C2PSbY4 (space group #187) / PBEsol / N(E) within ~0.2 eV of E_F 0.324 states/eV per atom / Hill shear modulus 49.59 GPa / Hill Young's modulus E_H 126.6 GPa / elastic stiffness c11 148.0 GPa / elastic stiffness c12 77.66 GPa / elastic stiffness c13 52.91 GPa